Computed values

bare W(110), surface W atom (bonded to 10 W, and to Zn of the adsorbate; level with the adsorbate-free surface's top heavy atom; one of 4 alike) beside the adsorbed product of the step ZnEt* → Zn* + Et* (earlier: ZnEt2 dissociates at its bond to Et), coverage 0.88 per nm² by r2SCAN+rVV10 (remark: the product may have lower forms) → shortest bond length W-W 2.65 Å, longest bond length W-W 3.30 Å, bond length W-Zn (to the adsorbate) 2.57 Å